According to r²SCAN, Al5Fe2La (#71) has a volume per atom of 17.6 Å³ per atom.

At the r²SCAN level, FeNbB4 (#55) shows a plasma energy of 2.67 eV, a root-mean-square Fermi velocity of 2.48 ×10⁵ m/s, a ρ·λ of 18.5 ×10⁻¹⁶ Ω m², a min. plasma freq. of 2.30 eV, a maximum plasma frequency of 3.09 eV and a product of bulk resistivity and mean free path (ρ_0λ) along the optimal axis of 14.7 ×10⁻¹⁶ Ω m².